DFT results

r2SCAN+rVV10 run on LiB2CN [Pmma] finished: decomposition energy (negative if stable) = 58 meV/atom